DFT results

Crystal	Symmetry	Case	Theory	Result
ThSi2-type YSi₂ (105) surface	I4₁/amd	slab: large	r2SCAN	adsorption energy of O by r2SCAN -1.22 eV
Sc2W3Si4	Pnma	(010) surface	r2SCAN	adsorption energy of O by r2SCAN -2.20 eV; adsorption energy of C by r2SCAN 1.89 eV; adsorption energy of C less that of O by r2SCAN 4.08 eV
dysprosium silver antimonide (DyAgSb₂)	P4/nmm	(112) slab	r2SCAN	adsorption energy of O by r2SCAN -0.562 eV; adsorption energy of OOH by r2SCAN 2.36 eV; adsorption energy of O less that of OOH by r2SCAN -2.92 eV
intermetallic Nb₂Pt₃ (015) surface	Immm	slab: large	r2SCAN	adsorption energy of O by r2SCAN -2.18 eV
MnCo3B4	Pm	(012) surface	r2SCAN	adsorption energy of O by r2SCAN -0.95 eV; adsorption energy of N by r2SCAN -0.48 eV; adsorption energy of N less that of O by r2SCAN 0.463 eV
hafnium tantalum carbide (Hf₂Ta₂C₃)	R3̄m	(0001) slab, slab: large	r2SCAN	adsorption energy of O by r2SCAN -2.45 eV
lanthanum zirconium nitride (LaZrN₂)	R3̄m	(101̄4) slab	r2SCAN	adsorption energy of O by r2SCAN -1.508 eV
MAB phase Mn₂AlB₂ (010) surface	-	-	r2SCAN	adsorption energy of O by r2SCAN -1.619 eV
manganese palladium silicide (MnPd₅Si)	P4/mmm	(001) slab	r2SCAN	adsorption energy of O by r2SCAN 0.17 eV; adsorption energy of CO by r2SCAN -1.21 eV; adsorption energy of O less that of CO by r2SCAN 1.382 eV
C54 TiGe₂ (131) surface	Fddd	-	r2SCAN	adsorption energy of O by r2SCAN -1.209 eV
intermetallic AgAl₈ (301) surface	I4/mmm	-	r2SCAN	adsorption energy of O by r2SCAN -2.209 eV
strontium copper antimonide (SrCu₂Sb₂)	P4/nmm	(112) slab	r2SCAN	adsorption energy of O by r2SCAN 0.55 eV; adsorption energy of OOH by r2SCAN 2.49 eV; adsorption energy of O less that of OOH by r2SCAN -1.94 eV
C15 HfFe2	Fd-3m	(311) surface	r2SCAN	adsorption energy of O by r2SCAN -3.26 eV; adsorption energy of N by r2SCAN -2.74 eV; adsorption energy of N less that of O by r2SCAN 0.514 eV
molybdenum platinum phosphide (Mo₂PtP)	C2/m	(110) slab	r2SCAN	adsorption energy of O by r2SCAN -0.97 eV
intermetallic Mo₂Pd₃ (001) surface	I4/mmm	-	r2SCAN	adsorption energy of O by r2SCAN 1.323 eV; adsorption energy of OOH by r2SCAN 3.38 eV; adsorption energy of O less that of OOH by r2SCAN -2.06 eV
β-Mn-type Mo₃Al₂C (110) surface	-	-	r2SCAN	adsorption energy of O by r2SCAN -1.61 eV; adsorption energy of C by r2SCAN 1.73 eV; adsorption energy of C less that of O by r2SCAN 3.34 eV
V2Mn4Al3	I4/mmm	(110) surface, slab: large	r2SCAN	adsorption energy of O by r2SCAN -2.554 eV
platinum tin antimonide (PtSnSb)	P2/m	(110) slab	r2SCAN	adsorption energy of O by r2SCAN 0.72 eV; adsorption energy of OH by r2SCAN -0.18 eV; adsorption energy of O less that of OH by r2SCAN 0.90 eV
HfGaGe	Cmcm	(010) surface	r2SCAN	adsorption energy of O by r2SCAN -0.73 eV